{"formula": "SnGe3Se8", "sg": "C2", "case": "P substituting for Se (site 4 of 4), 1 in 24", "xc": "CAM-B3LYP", "computed HOMO-LUMO gap [eV]": 4.197, "net spin magnetic moment per cell [μ_B]": 1, "largest on-site spin moment [μ_B]": 0.385}